{"formula": "SbH4I", "sg": "P4/nmm", "xc": "r2SCAN+D3(BJ)", "hole mass (harmonic mean over directions) [m_e]": 0.783, "shear modulus (Hill average) [GPa]": 8.26, "Young's modulus (Hill average) [GPa]": 21.13, "elastic constant C11 [GPa]": 27.46, "elastic constant C12 [GPa]": 4.13, "elastic constant C13 [GPa]": 14.60}
{"formula": "BeGeAs2", "sg": "I-42d", "xc": "WC", "hole mass (harmonic mean over directions) [m_e]": 0.171}
{"formula": "Cs2HfBr2Cl3I", "sg": "Fmm2", "xc": "PBEsol", "hole mass (harmonic mean over directions) [m_e]": 0.751, "shear modulus (Hill average) [GPa]": 5.79, "Young's modulus (Hill average) [GPa]": 14.64, "highest zone-centre vibration of the computed cell [cm⁻¹]": 301.9, "energy of mixing from Cs2HfBr5I and Cs2HfCl5I in the I4mm structure [meV/atom]": 1.813, "Poisson's ratio (Hill average)": 0.264}
{"formula": "CsTlCu2Cl4", "sg": "I222", "xc": "r2SCAN", "hole mass (harmonic mean over directions) [m_e]": 2.192}
{"formula": "Cd5S3Te2", "sg": "Imm2", "xc": "r2SCAN+D3(BJ)-ATM", "hole mass (harmonic mean over directions) [m_e]": 0.457}
{"formula": "TlAuI6", "sg": "C2/m", "xc": "optB88-vdW", "hole mass (harmonic mean over directions) [m_e]": 1.074}
{"formula": "YTaN2O", "sg": "Pmc21", "xc": "r2SCAN+D3(BJ)", "hole mass (harmonic mean over directions) [m_e]": 0.910}
{"formula": "Zn3CdSTe3", "sg": "R3m", "xc": "mTASK", "hole mass (harmonic mean over directions) [m_e]": 0.313}